Simulation summary

compound & symmetry & case & theory & remark & result \\
\hline
WAl₅ & P6₃22, no. 182 & - & LDA & - & density of electronic states g(E) within roughly 0.4 eV on either side of the Fermi level 0.196 states/eV per atom \\
Cs₃RbH₄ & Pm3̄m, no. 221 & - & SevenNet-0+D3(BJ) (machine-learned potential) & - & Hill shear modulus 8.36 GPa; modulus of elasticity (Hill average) 21.29 GPa; highest Γ-point phonon frequency of the simulation cell 427.7 cm^-1; mixing energy relative to CsH and RbH in the Fm3̄m structure 3.644 meV atom⁻¹ \\
hexagonal V₅Si₃ & - & - & PBE & - & density of electronic states g(E) within roughly 0.4 eV on either side of the Fermi level 0.951 states/eV per atom; DOS spin polarization near EF 1.13 %; largest on-site spin moment 0.250 Bohr magnetons \\
SnSi₅N₈ & Pm, no. 6 & V_N⁰ (site 4 of 8), 28 atoms/cell & r2SCAN & - & greatest distance moved by any host atom 0.566 angstrom \\
In₂S₃ & Cc, no. 9 & Mg_In (4-fold site), x_Mg = 12.5% & PBEsol & - & lattice constant a 11.84 angstrom; cell parameter along the b axis 6.886 angstrom; c 7.645 angstrom; mean dopant-site bond length (CN = 4) 2.453 angstrom; volumetric strain based on volume per atom 0.425 % \\
NaLaS₂ & I4₁/amd, no. 141 & - & PBEsol & - & atomic volume 25 A^3/atom \\
Al₃As₂Sb & P3m1, no. 156 & (112̄0)-oriented surface, 4.1 Å slab & vdW-DF2 & - & valence band maximum below the vacuum level 5.5 eV \\
NiSi & Pmmn & Pt substituting for Ni, 1 in 16 & r2SCAN & - & lattice constant a 3.147 angstrom; cell parameter along the b axis 3.147 angstrom; c 4.680 angstrom; mean dopant-site bond length (CN = 10) 2.555 angstrom; volumetric strain based on volume per atom 2.461 % \\
RuNiGe₂ & P2₁, no. 4 & (100)-oriented surface, 4.7 Å slab & PBEsol & - & surface energy 1.6 J/m² \\
BiSbI₆ & P312, no. 149 & - & LDA & without LO-TO splitting & top zone-centre optical mode 158 cm^-1 \\
WC-type VN & - & - & PBE & - & lattice constant a 2.740 angstrom; c 2.646 angstrom \\
In₃Al₂AsSb₄ & Cm, no. 8 & Al_In⁰ (site 3 of 3), 30 atoms/cell & PBE & - & calculated energy gap between occupied and unoccupied states 0.044 eV \\
Zr₃GeSi₂N₈ & Pm, no. 6 & - & MACE-MPA-0 (machine-learned potential) & - & highest Γ-point phonon frequency of the simulation cell 755.6 cm^-1 \\
CuPt-ordered Ga2PAs & R3m & neutral P-on-Ga antisite (next to 1 As and 3 P), 28-atom cell & PBE & - & mean outward NN displacement Δr around the defect 0.049 angstrom; greatest distance moved by any host atom 0.092 angstrom \\
GaAl₅As₆ & P3m1, no. 156 & V_As⁰ (site 1 of 6), 36 atoms/cell & PBEsol & doubtful & total magnetic moment per cell 0.250 Bohr magnetons; largest on-site spin moment 0.018 Bohr magnetons \\
LiSrSb & Pnma, no. 62 & (010)-oriented surface, 4.7 Å slab & PBE0@PBE & - & valence band maximum below the vacuum level 3.9 eV \\
W₂GeSi₃ & Cmmm, no. 65 & - & LDA & - & calculated band gap Eg 0.0 eV \\
Fe4SnSi3 & R3 & - & PET-OMat-S (machine-learned potential) & - & atomic volume 12 A^3/atom \\
CoNiF₄ & Cmmm, no. 65 & - & r2SCAN+rVV10 & - & density of electronic states g(E) within roughly 0.2 eV on either side of the Fermi level 0.842 states/eV per atom; DOS spin polarization near EF -100 %; largest on-site spin moment 2.768 Bohr magnetons \\
Hg5S4Te & I-4m2 & - & r2SCAN & - & formation energy per atom -0.2 eV atom⁻¹ \\
GeSi₂C₂Sn & Imm2, no. 44 & (100)-oriented surface, 9.3 Å slab & r2SCAN & - & calculated band gap Eg 0.0 eV \\
Al₂Si₂O₇ & - & film with its surfaces parallel to the (001) planes, ~9 Å thick, indexed on the ordered crystal's axes, outermost Al replaced by Sc & PBEsol & - & valence band maximum below the vacuum level 3.3 eV \\
Ge₂TiSiN₄O₂ & P1, no. 1 & - & LAK & doubtful: it includes the strain energy of another functional's geometry & formation energy per atom -1.3 eV atom⁻¹ \\
Zr₄GeSb₇ & Pm, no. 6 & Sbᵢ⁰, relative to the pure elements, supercell of 24 atoms & PBEsol & - & formation enthalpy 5.1 eV \\